formula; space group; system; method; remark; result; lab value
ReVHf; Imma; -; DFT-PBEsol; -; "lattice constant a 5.152 Å; lattice constant b 5.183 Å; lattice constant c 7.284 Å; density 14.20 g/cm³; mean distance to the nearest neighbour 2.725 Å"; -
CuLi₂S₂; P4̄m2; P4̄m2 chemical order, 100% hetero-pairs; DFT-PBE; -; "lattice constant a 3.869 Å; lattice constant c 5.896 Å; density 2.663 g/cm³; mean distance to the nearest neighbour 2.385 Å"; -
ZnSn₃O₄; Pmm2; -; PBE+D3(BJ); -; "lattice constant a 3.814 Å; lattice constant b 7.766 Å; lattice constant c 4.687 Å; density 5.807 g/cm³; mean distance to the nearest neighbour 2.122 Å; shortest distance from O to its first shell of neighbours 1.996 Å"; -
rutile TiO₂; -; -; DFT-PBEsol; -; "lattice constant a 4.594 Å; lattice constant c 2.943 Å; density 4.270 g/cm³; mean distance to the nearest neighbour 1.944 Å; shortest distance from Ti to another atom 1.944 Å"; a = 4.58 Å (rutile), density = 4.2 g/cm³ (rutile)
WTeO₆; P4/mmm; pressure: 3 GPa; DFT-PBEsol; doubtful; "lattice constant a 5.402 Å; lattice constant c 3.826 Å; density 6.060 g/cm³; mean distance to the nearest neighbour 1.894 Å; mean distance from the Te site to its 6 nearest neighbours 1.929 Å"; -
ordered Ge₀.₁Si₀.₉; Cm; ε_[010] = +1%, uniaxial; DFT-PBEsol; -; "lattice constant a 12.78 Å; lattice constant b 3.902 Å; lattice constant c 9.429 Å; density 2.647 g/cm³; mean distance to the nearest neighbour 2.357 Å; shortest distance from Ge to its first shell of neighbours 2.395 Å"; -
rock-salt ScSe; Fm-3m; +0.8% uniaxial strain along [111]; DFT-PBE; -; "lattice constant a 5.484 Å; density 4.990 g/cm³; mean distance to the nearest neighbour 2.742 Å; shortest distance from Se to its first shell of neighbours 2.742 Å; longest distance from Se to its first shell of neighbours 2.742 Å; mean transverse strain -0.296 %"; unstrained ScSe (NaCl type, Fm-3m): a = 5.398 Å (298 K)
Y2Sc4AlN7; Imm2; +3% uniaxial strain along [100]; DFT-PBE; -; "lattice constant a 3.330 Å; lattice constant b 4.596 Å; lattice constant c 22.63 Å; density 4.628 g/cm³; mean distance to the nearest neighbour 2.256 Å; shortest distance from N to its first shell of neighbours 2.166 Å"; -